Calculated properties

r2SCAN+SOC run on cubic MoZn3 (Pm-3m, No. 221) finished: D(E) averaged from about 0.4 eV below to about 0.4 eV above E_F = 0.232 states/eV per atom
r²SCAN run on trigonal Ta2Ti2Cu3 (P3m1, No. 156) finished: D(E) averaged from about 0.4 eV below to about 0.4 eV above E_F = 1.000 states/eV per atom, G_Hill = 70.46 GPa, Hill-averaged Young's modulus = 185.5 GPa, mixing enthalpy with respect to P6/mmm Ta4Cu3 and P6/mmm Ti4Cu3 = -1.548 meV atom⁻¹, Hill-averaged Poisson ratio = 0.316, polycrystalline longitudinal elastic wave velocity v_l = 5.004 km s⁻¹
PBEsol run on tetragonal RhAu2Zn3 (P4/mmm, No. 123), neutral antisite gold on the rhodium sublattice, 24 atoms per supercell finished: D(E) averaged from about 0.4 eV below to about 0.4 eV above E_F = 0.291 states/eV per atom
r²SCAN run on tetragonal Sc3CoAu2 (P4/mmm, No. 123), zinc incorporated on the gold sublattice, 25% Zn-doped finished: D(E) averaged from about 0.4 eV below to about 0.4 eV above E_F = 0.581 states/eV per atom, spin polarization near the Fermi level = 11.92 %, maximum site-projected spin moment = 1.424 μB